{"compound": "Sn2GeSi", "space_group": "R3m", "system": "+3% biaxial strain in the (0001) plane, other dimensions held", "method": "PET-OMAD-S (machine-learned potential)", "elastic strain energy [meV per atom]": 19.07, "average in-plane stress (tensile positive) [GPa]": 3.388}
{"compound": "L12 SnNi₃", "system": "-1.5% equibiaxial strain in (001)", "method": "PBEsol", "lowest zone-center optical phonon frequency (negative if imaginary) [cm-1]": 142.9}
{"compound": "AlSnY₂C", "space_group": "P4/mmm", "method": "r2SCAN", "density of electronic states g(E) within roughly 0.2 eV on either side of the Fermi level [states/eV per atom]": 0.464}
{"compound": "PtZr₆Sb₂", "space_group": "P6̄2m", "system": "+3.6% equibiaxial strain in (112̄0)", "method": "rev-vdW-DF2", "calculated band gap [eV]": 0.0}
{"compound": "Cu₃AsTe₄", "space_group": "I4̄2m", "system": "+2% uniaxial deformation along [100]", "method": "LDA", "density of electronic states g(E) within roughly 0.2 eV on either side of the Fermi level [states/eV per atom]": 0.447}
{"compound": "Zn₃AgKS₃O", "space_group": "Cm", "method": "SevenNet-0 (machine-learned potential)", "max. Γ phonon freq. (computed cell) [cm-1]": 461.4}
{"compound": "In₇PAs₆", "space_group": "R3m", "system": "+2% uniaxial deformation along [112̄0]", "method": "r2SCAN", "cell volume per atom [Å³ per atom]": 28}
{"compound": "NiZnGe", "space_group": "Imma", "method": "r2SCAN", "calculated band gap [eV]": 0.0}
{"compound": "Ti₂Fe₃Si", "space_group": "P3̄m1", "method": "r2SCAN", "B0 [GPa]": 234}
{"compound": "Sn₇Si", "space_group": "I4̄2m", "method": "PET-OMAD-S (machine-learned potential)", "remark": "without LO-TO splitting", "highest-frequency Γ mode without LO–TO splitting [cm-1]": 236}
{"compound": "Al₅Cu₄Rh", "space_group": "P4/mmm", "method": "PET-OMat-S (machine-learned potential)", "cell volume per atom [Å³ per atom]": 13}
{"compound": "AuCa₂", "space_group": "I4/mmm", "system": "lattice parameters set to Ca₂Rh values", "method": "SCAN", "remark": "doubtful", "density of electronic states g(E) within roughly 0.2 eV on either side of the Fermi level [states/eV per atom]": 0.624}